Relaxed structures from a DFT study of a Si vacancy near the interface of SiO2 on Si0.75Ge0.25(001) strained to Si

They can include metastable forms and reference structures, such as a clean host or a free molecule. Learned potentials proposed many of the starting structures, and made any amorphous part.

A periodic cell (Ge40H12O138Si225), relaxed in HSE06:
415
Lattice="10.8886 10.8886 0 -10.8886 10.8886 0 0.5327 0.1803 30.2467" pbc="T T T"
O -8.055 8.215 0.168
O 2.818 8.216 0.173
O -2.565 2.738 0.287
O -2.549 13.615 0.261
Si 1.659 7.123 0.61
Si -6.934 9.336 0.637
Si 3.941 9.334 0.644
Si -6.481 15.015 0.65
Si 4.426 15.025 0.64
Si 1.68 18.005 0.605
Si 1.287 1.293 0.706
Si 1.296 12.169 0.711
Si -3.419 7.394 0.789
Si -1.725 9.12 0.761
Si -3.623 12.465 0.757
Si 7.257 12.474 0.787
Si -1.43 14.678 0.847
Si -3.425 18.284 0.784
Si -1.728 20.009 0.765
Si -1.455 3.808 0.875
Si 2.821 5.439 1.853
Si 2.842 16.33 1.853
Si -2.565 5.549 2.009
Si -5.292 8.227 1.955
Si 0.102 8.22 1.988
Si 5.589 8.223 1.953
Si -8.054 10.947 1.968
Si 2.83 10.936 1.985
Si -5.197 13.663 2.05
Si -2.556 16.425 1.974
Si 0.111 19.108 1.972
Si -2.58 10.871 2.094
Si 8.309 10.871 2.107
Si 5.688 13.675 2.067
Si 0.065 2.633 2.18
Si 0.07 13.509 2.175
Si 1.511 4.098 3.322
Si -6.671 6.806 3.263
Si 4.205 6.802 3.26
Si -9.404 9.576 3.338
Si -6.671 12.316 3.321
Si 4.215 12.314 3.323
Si 1.521 14.978 3.304
Si -3.889 4.175 3.41
Si -1.181 6.834 3.4
Si -4.019 9.582 3.407
Si 1.476 9.568 3.351
Si 6.861 9.576 3.405
Si -3.885 15.053 3.387
Si -1.179 17.715 3.37
Si -1.265 12.194 3.511
Si 9.626 12.2 3.521
Ge -5.341 5.484 4.746
Si -8.005 8.202 4.653
Si -2.579 8.229 4.721
Si 2.873 8.193 4.663
Si -8.002 13.678 4.71
Si 2.884 13.673 4.706
Ge 0.158 16.321 4.74
Ge -5.344 16.361 4.728
Si -2.582 19.102 4.698
Si -2.566 2.79 4.784
Ge 0.157 5.439 4.775
Ge 0.131 10.848 4.829
Ge -5.369 10.943 4.781
Ge 5.518 10.942 4.782
Si -2.57 13.668 4.769
Ge 0.142 21.741 4.83
Ge -3.941 6.886 6.145
Si -6.722 9.535 6.132
Si 4.156 9.536 6.125
Ge -9.36 12.317 6.147
Ge 1.524 12.305 6.133
Si -6.682 15.001 6.146
Si 4.203 14.998 6.135
Ge 1.544 17.747 6.112
Ge -3.94 17.757 6.126
Si -1.217 4.092 6.187
Ge 1.548 6.861 6.153
Si -1.263 9.522 6.195
Ge -3.95 12.328 6.17
Ge 6.931 12.338 6.166
Si -1.214 14.975 6.152
Si -1.269 20.401 6.166
Si -2.575 5.484 7.512
Si -5.346 8.236 7.534
Si 0.133 8.211 7.542
Si 5.543 8.231 7.5
Si -8.027 10.909 7.522
Si -2.59 10.922 7.549
Si 2.851 10.909 7.523
Si 8.306 10.928 7.516
Si 0.13 13.636 7.527
Si -5.327 13.685 7.539
Si 5.548 13.687 7.542
Si -2.569 16.349 7.489
Si 2.888 16.363 7.513
Si 0.121 19.076 7.501
Si 0.142 2.758 7.564
Si 2.901 5.473 7.552
Si 6.909 9.591 8.835
Si 1.537 14.969 8.833
Si -1.234 17.719 8.842
Si 1.547 4.091 8.896
Si -1.229 6.851 8.87
Si 4.231 6.877 8.91
Si -3.961 9.568 8.898
Si 1.505 9.564 8.905
Si -6.681 12.304 8.857
Si -1.244 12.306 8.905
Si 4.175 12.314 8.859
Si 9.637 12.292 8.904
Si -3.917 15.014 8.874
Si 6.937 15.041 8.869
Si 4.188 17.756 8.896
Si 1.478 20.438 8.853
Si 8.281 8.228 10.141
Si -2.582 2.834 10.231
Ge 0.166 5.485 10.232
Si -2.596 8.191 10.234
Ge 5.533 10.959 10.236
Ge 0.15 16.308 10.181
Si 2.895 8.252 10.291
Ge -5.352 10.948 10.272
Ge 0.103 10.911 10.295
Si -7.968 13.644 10.278
Si -2.578 13.691 10.279
Si 2.865 13.665 10.264
Ge -5.265 16.378 10.282
Ge 5.545 16.371 10.289
Si 2.823 19.124 10.255
Ge 0.113 21.766 10.279
Si -1.207 4.152 11.617
Si -1.269 9.494 11.645
Si 9.559 9.495 11.607
Ge 6.861 12.434 11.61
Ge 1.442 17.728 11.638
Ge 1.568 6.834 11.683
Ge -3.937 6.86 11.701
Ge 7.038 6.909 11.675
Si -6.731 9.577 11.652
Si 4.226 9.611 11.699
Ge -9.33 12.252 11.661
Ge -3.953 12.336 11.691
Ge 1.503 12.325 11.69
Si -6.606 14.993 11.673
Si -1.209 15.043 11.653
Si 4.146 15.031 11.695
Si 8.239 10.998 12.848
Si 0.222 2.849 12.924
Si 0.077 8.126 13.016
Si -5.386 8.244 13.009
Si 5.664 8.307 13.04
Si -2.644 10.833 12.986
Si -2.23 16.66 13.028
Si -0.255 18.762 12.96
Si -2.538 5.455 13.051
Si 3.024 5.496 13.061
Si -8.082 10.815 13.122
Si 2.838 10.93 13.092
Si 0.103 13.697 13.058
Si 5.486 13.739 13.118
Si -5.227 13.772 13.135
Si 2.812 16.392 13.09
Si 9.668 12.354 14.078
Si -1.27 12.201 14.248
Si 1.629 4.11 14.332
Si 1.467 9.44 14.325
Si 1.258 20.146 14.302
Si 4.38 6.932 14.408
Si -4.011 9.518 14.398
Si 6.925 9.79 14.361
Si 6.971 15.054 14.431
Si 4.175 17.819 14.412
Si -1.229 6.799 14.474
Si -6.65 12.305 14.463
Si 4.044 12.422 14.477
Si -3.684 15.209 14.454
Si 1.33 15.165 14.474
Si 10.64 10.679 15.328
Si 0.037 10.768 15.567
Si 8.358 13.546 15.598
Si 2.862 8.151 15.719
Si -2.507 13.56 15.69
Si 3.01 2.89 15.836
Ge 0.231 5.383 15.761
Ge -5.108 5.771 15.778
Si -2.628 8.203 15.781
Ge 5.444 11.054 15.807
Si 2.679 19.003 15.832
Ge 5.87 5.729 15.89
Si 8.678 9.597 15.933
Ge -5.323 10.895 15.861
Si 2.891 13.975 15.887
Ge 0.006 16.462 16.132
O 1.092 11.768 16.321
O 0.401 0.358 16.716
Si -1.6 18.414 16.815
Si -0.81 3.562 16.872
Si 4.224 4.518 17.049
Si -1.467 9.75 17.039
Si 7.271 11.995 16.993
Si 4.299 15.417 17.002
O 2.182 2.197 17.092
Si 1.836 6.533 17.089
Si 4.115 9.541 17.093
Si -6.959 9.626 17.084
Si -3.62 12.033 17.113
Si -0.853 14.453 17.07
O 8.17 10.618 17.184
Si 0.636 1.799 17.406
O 2.294 13.568 17.412
Si 1.886 17.317 17.367
Ge -3.96 7.167 17.491
Si 0.819 12.887 17.459
O 3.028 5.52 17.591
O -2.508 10.912 17.578
O 3.203 16.419 17.699
Ge -3.733 17.807 17.72
H -7.83 10.582 17.815
H 3.216 10.37 17.948
O 5.167 14.638 18.136
H -1.217 3.974 18.226
O -0.802 18.988 18.162
O -0.872 8.948 18.342
O -5.855 14.814 18.331
O 1.119 7.181 18.4
O -4.159 12.795 18.449
O 7.025 12.785 18.406
H -1.384 14.605 18.434
Si 5.541 8.491 18.626
Si -5.574 8.553 18.601
O 0.368 12.091 18.789
O 1.313 17.668 18.856
O 0.368 1.529 18.963
Si 6.435 14.173 19.012
O -3.293 4.423 19.092
O -1.287 6.408 19.13
Si -0.246 7.662 19.113
Si -4.654 14.148 19.177
Si -2.853 5.978 19.342
O -3.371 15.105 19.433
Si -0.167 18.086 19.353
O -4.984 9.83 19.464
O 6.023 9.801 19.505
O -1.186 16.823 19.54
Si -2.821 16.622 19.633
O -6.162 7.519 19.739
O 4.796 7.5 19.72
Si 0.063 12.123 20.37
Si -0.066 1.233 20.465
O 5.881 13.918 20.492
O 0.141 8.145 20.605
O -5.266 13.836 20.614
O 9.214 11.983 20.714
O -1.528 12.075 20.728
O 0.045 18.928 20.702
O -3.09 6.257 20.938
O 0.704 13.484 20.917
O 0.578 21.579 20.906
Si -5.237 10.339 20.985
Si 5.595 10.366 20.968
O 0.714 10.766 20.979
O 4.624 11.653 20.951
O -6.326 11.516 21.135
O 3.298 13.887 21.171
O -3.1 17.092 21.162
O 0.458 2.488 21.306
Si 4.527 7.622 21.318
Si -6.29 7.598 21.356
Si 4.738 13.212 21.381
O -7.804 13.645 21.371
O -3.84 10.911 21.531
O 3.015 7.14 21.63
Si 0.04 9.425 21.586
Si -6.319 13.077 21.554
Si -0.058 20.262 21.597
O 4.809 9.168 21.732
O 6.944 10.842 21.7
O 1.603 15.845 21.661
O 3.07 18.139 21.744
O 1.549 4.856 21.751
O -5.826 9.081 21.821
O -1.536 9.712 21.842
Si -2.286 11.145 21.829
Si 1.835 14.229 21.783
O 9.252 9.633 21.855
Si 8.516 11.072 21.869
Si 1.678 3.243 22.015
O -5.342 6.543 22.115
O 5.497 6.683 22.191
Si -3.832 6.043 22.368
Si -3.948 16.949 22.524
Si 2.328 6.014 22.565
Si 2.34 16.96 22.571
O -3.847 4.493 22.845
O 5.24 13.4 22.91
O -4.046 15.387 22.942
O 0.774 9.128 22.982
O 0.7 20.037 22.999
O -5.765 13.316 23.057
O -2.158 11.842 23.272
O 8.759 11.781 23.292
O 1.638 13.664 23.279
O 3.493 5.239 23.38
O 3.475 16.133 23.364
O 1.536 2.827 23.559
O -3.175 6.919 23.566
O 1.373 6.693 23.668
O 1.344 17.595 23.662
O -3.317 17.799 23.745
Si 6.221 14.343 23.787
Si -4.784 14.298 23.887
H 2.057 14.097 24.027
H 1.97 3.337 24.248
Si 0.662 8.048 24.171
Si 0.605 18.935 24.171
O -0.925 18.564 24.436
O -0.872 7.718 24.467
O 7.2 13.395 24.645
Si -2.794 12.075 24.729
Si 8.116 12.069 24.734
O -3.729 13.39 24.695
Si 3.903 5.115 24.925
Si -2.309 7.189 24.909
O 5.349 15.194 24.853
Si 3.949 15.982 24.886
O -5.645 15.123 24.978
Si -2.336 18.079 24.996
O -3.666 10.765 25.151
O 7.232 10.78 25.193
O 1.341 8.624 25.5
O 1.257 19.505 25.516
O 2.673 4.306 25.607
O 4.121 6.571 25.562
O 2.769 15.089 25.556
O 4.106 17.432 25.561
O -2.154 5.795 25.732
O -1.561 12.351 25.735
O 9.344 12.355 25.742
O -2.155 16.684 25.805
O -2.95 8.328 25.878
O 7.992 8.359 25.978
O -5.454 8.832 25.971
O 5.473 8.834 25.992
H -8.107 10.573 26.024
H 2.83 10.586 26.068
Si -3.998 9.535 26.155
Si 6.916 9.553 26.204
O 0.765 13.59 26.402
O 0.755 2.723 26.471
Si -8.79 9.427 26.632
Si 2.144 9.427 26.648
Si -6.353 7.658 26.651
Si 4.57 7.662 26.668
Si -0.743 2.249 26.894
Si 2.029 3.602 26.91
Si -0.725 13.125 26.873
Si 2.045 14.463 26.855
O -1.56 3.613 27.238
Si -1.917 5.197 27.217
O -7.681 8.382 27.23
O 3.248 8.386 27.261
O -1.522 14.49 27.256
Si -1.902 16.069 27.274
O -3.955 10.185 27.648
O -7.736 13.542 27.566
O 3.129 13.523 27.59
O 6.937 10.202 27.694
O -5.552 15.054 27.69
O 5.304 15.064 27.658
O 5.415 6.843 27.791
O -5.514 6.855 27.79
O 1.106 9.95 27.777
O 1.642 15.681 27.824
O 1.091 20.864 27.778
O 1.652 4.787 27.924
O -0.69 6.032 27.899
O -3.284 5.414 28.044
O -5.505 12.351 27.993
O 5.384 12.364 27.995
O -0.687 16.918 27.955
O -0.532 12.058 28.081
O 10.321 12.072 28.107
O -3.259 16.264 28.12
Si -6.296 13.731 28.266
Si 4.58 13.737 28.262
Si 6.026 16.362 28.336
Si -4.844 16.353 28.369
Si -4.714 11.133 28.721
Si 6.16 11.151 28.747
Si 0.568 5.571 28.818
Si 0.152 10.765 28.794
Si 11.021 10.778 28.802
Si 0.607 16.431 28.804
O -0.947 9.75 29.427
O 9.93 9.753 29.431
O 1.357 6.786 29.532
O -5.759 10.213 29.548
O 1.412 17.632 29.521
H -3.159 7.322 29.603
O 5.103 10.232 29.56
H -3.174 18.238 29.596
O -3.643 11.839 29.697
O 7.219 11.857 29.732
O -6.476 14.037 29.848
O 4.421 14.05 29.843
O -0.016 4.532 29.89
O 0.056 15.366 29.875
O 5.793 16.27 29.942
H 2.359 2.416 29.972
H 2.387 13.293 29.991
O -5.118 16.278 29.968
O -9.928 11.261 30.098
O 0.978 11.253 30.088

A periodic cell (Ge40H12O138Si225, charge -1, net moment 1 μB), relaxed in HSE06:
415
Lattice="10.8886 10.8886 0 -10.8886 10.8886 0 0.5327 0.1803 30.2467" pbc="T T T"
O -8.055 8.216 0.165
O 2.82 8.218 0.17
O -2.566 2.736 0.286
O -2.548 13.618 0.259
Si 1.661 7.126 0.613
Si -6.934 9.337 0.639
Si 3.943 9.335 0.646
Si 4.428 15.025 0.642
Si 1.682 18.006 0.608
Si 1.288 1.296 0.708
Si 1.298 12.173 0.714
Si -6.475 15.018 0.651
Si -3.418 7.396 0.791
Si -1.722 9.123 0.765
Si -3.621 12.467 0.76
Si 7.256 12.473 0.791
Si -3.423 18.286 0.786
Si -1.725 20.011 0.767
Si -1.459 3.807 0.879
Si -1.431 14.681 0.85
Si 2.824 5.441 1.854
Si 2.842 16.33 1.854
Si -2.568 5.548 2.012
Si -5.292 8.228 1.957
Si 0.107 8.225 1.991
Si 5.59 8.225 1.956
Si -8.056 10.947 1.97
Si 2.832 10.939 1.987
Si -2.555 16.428 1.979
Si 0.112 19.108 1.975
Si -2.578 10.874 2.097
Si 8.309 10.87 2.11
Si -5.194 13.665 2.052
Si 5.686 13.675 2.071
Si 0.062 2.631 2.181
Si 0.07 13.511 2.177
Si 1.511 4.099 3.32
Si -6.672 6.806 3.266
Si 4.207 6.804 3.264
Si -9.405 9.577 3.343
Si -6.671 12.317 3.32
Si 4.214 12.316 3.33
Si 1.52 14.981 3.309
Si -3.894 4.174 3.416
Si -1.18 6.836 3.395
Si -4.019 9.585 3.407
Si 1.48 9.573 3.357
Si 6.862 9.577 3.411
Si -3.884 15.056 3.392
Si -1.179 17.717 3.376
Si -1.264 12.198 3.516
Si 9.624 12.2 3.525
Si -8.007 8.201 4.658
Si -2.578 8.229 4.716
Si 2.878 8.198 4.669
Si -8.002 13.68 4.709
Si 2.882 13.676 4.712
Ge 0.158 16.324 4.748
Ge -5.341 16.366 4.734
Si -2.581 19.102 4.707
Si -2.57 2.788 4.789
Ge 0.157 5.444 4.769
Ge -5.348 5.484 4.753
Ge -5.369 10.946 4.781
Ge 0.134 10.855 4.835
Ge 5.518 10.944 4.788
Si -2.568 13.673 4.776
Ge 0.14 21.741 4.835
Ge -3.941 6.889 6.14
Si -6.722 9.538 6.13
Si 4.163 9.537 6.138
Ge -9.359 12.319 6.146
Ge 1.522 12.315 6.147
Si -6.683 15.002 6.145
Si 4.193 15.002 6.148
Ge -3.937 17.758 6.139
Ge 1.541 17.75 6.124
Si -1.218 4.099 6.179
Ge 1.548 6.863 6.15
Si -1.262 9.521 6.19
Ge -3.95 12.331 6.172
Ge 6.931 12.334 6.179
Si -1.215 14.981 6.164
Si -1.268 20.4 6.177
Si -2.576 5.487 7.508
Si 2.901 5.478 7.548
Si -5.346 8.235 7.529
Si 0.133 8.213 7.54
Si 5.552 8.234 7.519
Si -8.028 10.91 7.521
Si -2.588 10.918 7.543
Si 2.852 10.912 7.529
Si 8.305 10.922 7.532
Si 0.128 13.648 7.546
Si -5.327 13.688 7.541
Si 5.544 13.688 7.547
Si -2.567 16.353 7.508
Si 2.875 16.364 7.532
Si 0.119 19.076 7.518
Si 0.139 2.768 7.552
Si 1.545 4.096 8.887
Si -1.23 6.853 8.867
Si 4.233 6.872 8.913
Si -3.963 9.567 8.89
Si 1.504 9.563 8.906
Si 6.928 9.574 8.873
Si -6.682 12.305 8.854
Si -1.252 12.301 8.902
Si 4.174 12.317 8.869
Si 9.642 12.305 8.894
Si -3.922 15.012 8.883
Si 1.512 14.992 8.872
Si 6.934 15.047 8.868
Si -1.234 17.722 8.869
Si 4.186 17.767 8.897
Si 1.481 20.446 8.859
Si -2.584 2.838 10.225
Ge 0.165 5.487 10.227
Si -2.599 8.192 10.229
Si 8.303 8.217 10.203
Ge 5.536 10.957 10.244
Ge 0.125 16.326 10.248
Si 2.898 8.252 10.29
Ge -5.351 10.944 10.266
Ge 0.1 10.911 10.293
Ge 10.998 10.897 10.27
Si -7.971 13.652 10.268
Si -2.578 13.681 10.279
Si 2.857 13.668 10.271
Ge -5.259 16.388 10.293
Ge 5.539 16.375 10.286
Si 2.82 19.123 10.261
Si -1.208 4.153 11.611
Si -1.272 9.493 11.641
Si 9.616 9.508 11.631
Si -6.734 9.589 11.649
Ge 6.867 12.436 11.613
Ge 1.567 6.833 11.68
Ge -3.942 6.864 11.698
Si 4.231 9.604 11.706
Ge -9.324 12.263 11.653
Ge -3.963 12.331 11.687
Ge 1.497 12.324 11.695
Si -6.609 14.988 11.664
Si -1.267 15.04 11.686
Si 4.139 15.04 11.697
Ge -3.824 17.745 11.719
Ge 1.422 17.786 11.674
Si 8.256 11.002 12.838
Si 0.221 2.851 12.919
Si -2.542 5.456 13.043
Si 0.076 8.127 13.012
Si -5.392 8.249 13.004
Si 5.675 8.29 13.034
Si -2.65 10.83 12.981
Si 3.024 5.493 13.054
Si -8.054 10.855 13.128
Si 2.836 10.925 13.091
Si -5.269 13.734 13.139
Si 0.085 13.695 13.051
Si 5.482 13.741 13.112
Si 2.801 16.409 13.081
Si -0.191 18.865 13.069
Si -2.298 16.562 13.155
Si 9.675 12.357 14.085
Si -1.276 12.191 14.249
Si 1.627 4.11 14.325
Si 1.466 9.435 14.327
Si 6.936 9.786 14.341
Si 1.334 20.239 14.281
Si 4.382 6.924 14.404
Si -4.015 9.516 14.396
Si -3.763 15.121 14.425
Si 6.969 15.055 14.424
Si 4.171 17.825 14.409
Si -1.231 6.798 14.466
Si -6.655 12.302 14.455
Si 4.041 12.422 14.474
Si 1.319 15.171 14.455
Si 10.665 10.688 15.339
Si 0.031 10.76 15.569
Si 8.356 13.551 15.592
Si 2.863 8.141 15.717
Si -2.535 13.536 15.683
Si 3.002 2.882 15.828
Ge 0.23 5.385 15.752
Ge -5.112 5.77 15.768
Si -2.631 8.198 15.775
Ge 5.45 11.046 15.787
Si 2.681 19.023 15.822
Ge 5.852 5.689 15.875
Si 8.693 9.59 15.905
Ge -5.327 10.894 15.861
Si 2.877 13.982 15.871
Ge -0.006 16.466 16.104
O 1.085 11.759 16.325
O 0.331 0.357 16.778
Si -1.597 18.405 16.783
Si -0.819 3.573 16.869
Si 4.205 4.508 17.05
Si -1.472 9.74 17.04
Si 7.273 11.988 16.975
Si -0.875 14.457 17.04
Si 4.291 15.419 16.988
O 2.164 2.173 17.069
Si 1.832 6.527 17.088
Si 4.123 9.535 17.081
Si -6.949 9.617 17.09
Si -3.62 12.016 17.117
O 8.175 10.614 17.159
Si 1.876 17.319 17.342
Si 0.618 1.81 17.416
Si 0.8 12.896 17.442
O 2.275 13.58 17.398
Ge -3.963 7.16 17.484
O 3.009 5.505 17.603
O -2.517 10.89 17.594
O 3.2 16.429 17.682
Ge -3.73 17.783 17.685
H -7.817 10.573 17.827
H 3.231 10.364 17.943
O 5.156 14.636 18.125
H -1.226 3.994 18.22
O -0.821 18.976 18.151
O -0.878 8.938 18.346
O -5.871 14.798 18.332
O 1.115 7.174 18.401
O 7.017 12.778 18.393
H -1.4 14.605 18.408
O -4.165 12.781 18.453
Si -5.566 8.549 18.604
Si 5.55 8.47 18.605
O 0.356 12.11 18.784
O 1.307 17.666 18.838
O 0.393 1.595 18.992
Si 6.425 14.165 18.995
O -3.303 4.415 19.091
O -1.291 6.397 19.135
Si -0.25 7.651 19.111
Si -4.664 14.136 19.171
Si -2.861 5.971 19.334
Si -0.175 18.074 19.333
O -3.384 15.096 19.435
O -4.97 9.818 19.48
O 6.031 9.779 19.493
O -1.19 16.809 19.533
Si -2.826 16.614 19.611
O -6.153 7.512 19.745
O 4.803 7.483 19.707
Si 0.053 12.122 20.361
Si -0.068 1.235 20.471
O 5.872 13.91 20.478
O 0.137 8.133 20.607
O -5.275 13.824 20.612
O 9.209 11.977 20.704
O -1.537 12.07 20.728
O 0.036 18.915 20.687
O -3.097 6.25 20.933
Si 5.594 10.351 20.949
O 4.625 11.641 20.935
O 0.695 13.474 20.931
O 0.57 21.568 20.878
Si -5.236 10.329 20.996
O 0.705 10.76 20.962
O -6.329 11.503 21.147
O -3.109 17.093 21.143
O 3.293 13.87 21.175
Si 4.527 7.61 21.301
O 0.441 2.457 21.371
Si -6.288 7.59 21.357
Si 4.736 13.198 21.369
O -7.815 13.625 21.373
O 3.016 7.12 21.613
Si 0.036 9.419 21.575
O -3.845 10.908 21.554
Si -6.325 13.067 21.552
Si -0.064 20.251 21.574
O 4.798 9.159 21.714
O 6.939 10.828 21.69
O 1.601 15.835 21.66
O 3.07 18.132 21.742
O 1.542 4.837 21.767
O -5.826 9.07 21.832
O 9.249 9.626 21.845
O -1.54 9.705 21.838
Si -2.287 11.139 21.831
Si 1.831 14.219 21.786
Si 8.511 11.064 21.856
Si 1.677 3.225 22.038
O -5.346 6.532 22.123
O 5.495 6.683 22.19
Si -3.833 6.036 22.363
Si -3.947 16.947 22.508
Si 2.328 6.005 22.56
Si 2.336 16.954 22.566
O -3.845 4.485 22.843
O 5.245 13.384 22.898
O -4.047 15.385 22.929
O 0.774 9.132 22.974
O 0.7 20.033 22.976
O -5.774 13.318 23.056
O -2.145 11.832 23.276
O 8.752 11.774 23.28
O 1.638 13.661 23.287
O 3.494 5.237 23.381
O 3.468 16.126 23.364
O 1.567 2.821 23.588
O -3.175 6.912 23.563
O 1.379 6.697 23.66
O 1.338 17.591 23.656
O -3.31 17.791 23.733
Si 6.22 14.331 23.777
Si -4.783 14.299 23.877
H 2.057 14.101 24.03
Si 0.662 8.05 24.161
Si 0.606 18.939 24.155
H 2.007 3.341 24.263
O -0.925 18.576 24.431
O -0.87 7.716 24.456
O 7.199 13.389 24.641
Si -2.791 12.075 24.726
Si 8.121 12.067 24.725
O -3.725 13.389 24.681
O 5.343 15.179 24.844
Si 3.911 5.119 24.924
Si -2.308 7.188 24.902
Si 3.95 15.977 24.881
O -5.636 15.127 24.973
Si -2.334 18.078 24.985
O -3.666 10.768 25.153
O 7.242 10.779 25.196
O 1.337 8.627 25.493
O 1.264 19.516 25.496
O 2.684 4.316 25.619
O 4.131 6.578 25.554
O 2.768 15.093 25.561
O 4.118 17.427 25.552
O -2.15 5.796 25.729
O -1.562 12.355 25.738
O 9.356 12.361 25.722
O -2.144 16.684 25.796
O -2.946 8.33 25.871
O 7.986 8.352 25.972
O -5.451 8.831 25.972
O 5.472 8.842 25.997
H -8.098 10.573 26.027
H 2.829 10.586 26.064
Si -3.995 9.535 26.155
Si 6.92 9.553 26.205
O 0.767 13.59 26.406
O 0.761 2.729 26.474
Si -6.35 7.654 26.646
Si -8.789 9.425 26.624
Si 2.14 9.428 26.643
Si 4.57 7.666 26.666
Si -0.739 2.25 26.885
Si 2.036 3.605 26.916
Si -0.725 13.127 26.875
Si 2.047 14.463 26.859
O -1.56 3.611 27.231
Si -1.913 5.196 27.213
O -7.683 8.373 27.218
O 3.244 8.384 27.254
O -1.52 14.494 27.255
Si -1.898 16.074 27.269
O -3.952 10.183 27.649
O -7.73 13.54 27.566
O 3.134 13.523 27.588
O 6.944 10.2 27.695
O -5.547 15.054 27.687
O 5.312 15.061 27.655
O 5.411 6.844 27.79
O -5.513 6.851 27.788
O 1.103 9.952 27.771
O 1.643 15.68 27.829
O 1.088 20.858 27.767
O 1.659 4.784 27.937
O -0.682 6.028 27.892
O -3.279 5.415 28.041
O -5.498 12.351 27.991
O 5.387 12.361 27.992
O -0.683 16.921 27.951
O -0.534 12.059 28.081
O 10.319 12.066 28.092
O -3.258 16.273 28.108
Si -6.29 13.731 28.266
Si 4.585 13.736 28.261
Si 6.031 16.36 28.335
Si -4.842 16.355 28.366
Si -4.71 11.132 28.724
Si 6.163 11.149 28.748
Si 0.57 5.571 28.823
Si 0.154 10.767 28.794
Si 11.024 10.777 28.794
Si 0.607 16.433 28.807
O -0.943 9.752 29.429
O 9.935 9.756 29.431
O 1.356 6.788 29.534
O -5.758 10.213 29.547
O 1.414 17.634 29.521
H -3.157 7.326 29.605
O 5.105 10.23 29.557
H -3.171 18.24 29.598
O -3.64 11.839 29.698
O 7.219 11.857 29.732
O -6.468 14.039 29.847
O 4.426 14.05 29.841
O -0.023 4.533 29.89
O 0.052 15.37 29.875
O 5.797 16.267 29.94
H 2.367 2.427 29.985
H 2.39 13.3 29.997
O -5.111 16.278 29.965
O -9.917 11.27 30.08
O 0.987 11.258 30.081
